- individual platinum atom adsorbed on the (111) surface of silver under an equibiaxial compressive strain of 1.5%: PBEsol (remark: not checked against measurements) minimum activation energy for surface diffusion by hopping 0.050 eV
- unsaturated bond on a Si atom bonded to three other Si atoms, close to the interface of Al₂O₃ on Si(001), 0.5 Å into the Si from interface 2, the lower (001) face of Si against Al2O3, total charge 0, reaction: Si-H + HF → Si-F + H2: r²SCAN+rVV10 (remark: one path at one site in one model; not checked against measurements) forward reaction barrier 1.29 eV, reverse activation energy 1.81 eV, ΔE = E_final − E_initial -0.52 eV
- the reaction Ir(CH2CHCH2)3* → Ir(CH2CHCH2)2(CH2CCH2)* + H* on Ir(111) precovered with 5.6 NH per nm², 1.61 nm² cell: harmonic transition-state theory on r²SCAN+rVV10//rev-vdW-DF2 (remark: the same calculation in rev-vdW-DF2 missed its lab check on clean surfaces' barriers; the layer has a lower arrangement that the search missed; the search may have missed a lower arrangement of the layer; any barrier to entering the layer is left out; may be too fast, as any rise to the separated fragments isn't counted) log10(reaction probability per collision from the gas) at 300 °C, site blocking by the layer ignored -3.0
- interstitial H near the interface of amorphous Al2O3 on amorphous Si3N4, 0.5 Å into the amorphous Al2O3 from interface 2, bonded to 1 O at charge +1, bonded to 2 Al at charge -1: TASK (remark: one site in one model; the H stays a proton, with its electrons on the stack's own atoms; its depth differs with its charge; the same calculation in HSE06 missed its lab check) effective U for charge state 0 -1.62 eV
- aqueous OH⁻ cleaving the Si-Si bond of SiH₂(NH₂)-SiH₃ (silicon-rich nitride, cluster model), explicit solvation by 3 further H2O, 1 mol dm⁻³ etchant, by an associative mechanism: LC-ωPBE-D3(BJ)/SMD//B3LYP-D4 (remark: this method missed its lab check; the change with temperature is unreliable) log10(k_Eyring/s⁻¹) per bond at 80 °C with 1 mol/L etchant 4.6
- thermal ALD of HfSi with HfBr₄ precursor followed by SiH₃CH₃ co-reactant on HfSi(210) (Si termination, cell with b < c < a), doses: 10 Pa for 2 s then 100 Pa for 10 s, with 5 s purges: a mean-field microkinetic model on RPBE//rev-vdW-DF2 (worse than guessing on published processes) (remark: this model missed its lab check; saturation is unsure, as dense layers rebuild the surface; no growth of HfSi, with solid C favoured; that may be false, as this functional puts deposition too far uphill) net growth per cycle (GPC) of Hf at 400 °C 0.00 atoms/nm², net growth per cycle (GPC) of Si at 400 °C 0.00 atoms/nm²
- monoclinic ZrO2 (space group P21/c), Mg on Zr's site next to N on O's site, charge 0, spin 1/2, on the O site with 3 Zr at a mean 2.09 Å, about C1 symmetry, nucleus: Zr with 6 O at 2.05 to 2.31 Å and 1 N at 2.26 Å, 2.26 Å from the atom with the most spin: HSE06 ⁹¹Zr quadrupole coupling constant CQ -30.0 MHz, asymmetry of the EFG tensor 0.58, local spin population from Voronoi analysis -0.004 electrons, l = 0 projected spin population in the atom's PAW sphere -0.002 electrons, atomic p spin population ρp (PAW sphere) -0.001 electrons, d-orbital spin population in the atom's PAW sphere -0.005 electrons
- Hf₀.₅Zr₀.₅O₂/SiO₂/Si(001), O vacancy (charge 0; 2.3 Å into the amorphous SiO2 from the SiO2/Hf0.5Zr0.5O2 interface nearest the channel's lower face; nearest its centre are Si at 1.3 Å, Si at 1.6 Å and O at 2.3 Å) in a stack: PBEsol on HSE06 geometries (remark: atoms' shifts narrowly missed their lab check; one small model of the interface; includes a wider rearrangement of the stack) defect-induced initial-state O 1s CLS of a single atom at 2.8 Å from the centre of the defect -0.66 eV, defect-induced initial-state O 1s CLS of a single atom at 2.9 Å from the centre of the defect -0.20 eV, defect-induced initial-state O 1s CLS of a single atom at 3.1 Å from the centre of the defect -0.12 eV, defect-induced initial-state O 1s CLS of a single atom at 3.4 Å from the centre of the defect -0.02 eV, defect-induced initial-state Si 2p CLS of a single atom at 3.6 Å from the centre of the defect 0.00 eV, average initial-state O 1s BE shift due to the defect for 2 atoms 3.7 Å from its center 0.04 eV
- otherwise clean GaP(110), reaction H2(g) + Cl* → H* + HCl(g) (exchange with a surface group; the molecule's H atom bonds to the surface group's Cl atom, and the rest of the molecule stays on the surface) at a surface Ga atom, hydrogen attached to an adjacent phosphorus atom, in-plane cell area 1.25 nm²: r²SCAN+rVV10 (remark: not checked against measurements; the saddle covers only part of the step) activation barrier from the start of the path 0.89 eV, transition-state energy relative to the separated reactants 0.76 eV, reverse barrier (from the adsorbed state) 0.90 eV, overall energy barrier including desorption (largest rise from any state to a subsequent one) 1.24 eV
- YAG (Y3Al5O12) (space group Ia-3d), Ir on Y's site: r²SCAN with HSE06 band edges (remark: spin-orbit coupling matters here, and is left out; less sure for a partly filled d or f shell; the host's gap may be too narrow) (2+/+) level relative to the valence band maximum 1.63 eV, (2+/+) level's depth below the conduction band minimum 4.62 eV, (+/0) level relative to the valence band maximum 2.84 eV, donor ionization energy (+/0) 3.41 eV, acceptor ionization energy (0/-) 3.79 eV, (0/-) level's depth below the conduction band minimum 2.46 eV
- clean NiSi(010) slab (Miller indices referred to the Pnma cell with b shortest), O atom (bonded to H and C, and to Si of the surface) of intact adsorbed tBuOH, surface concentration Γ = 0.89 nm⁻²: r²SCAN+rVV10 (remark: the thin slab distorts; the surface is metastable, as it has a lower form) bonded O–H distance 1.00 Å, bonded O–C distance 1.52 Å, distance from adsorbate O to the bonded surface Si atom 1.83 Å, vertical position with respect to the top non-H surface atom prior to adsorption 1.6 Å
- metathesis reaction AlF₃ + BBr₃ → AlBrF₂ + BBr₂F in the gas phase: ωB97M-V//ωB97X-D3(BJ) (remark: not checked against measurements) ΔH_rxn at 298 K -47.9 kJ/mol, Gibbs free energy of reaction at 100 °C and 1 bar -55.2 kJ/mol, Gibbs free energy of reaction at 200 °C and 1 bar -57.2 kJ/mol, Gibbs free energy of reaction at 300 °C and 1 bar -59.2 kJ/mol, Gibbs free energy of reaction at 400 °C and 1 bar -61.1 kJ/mol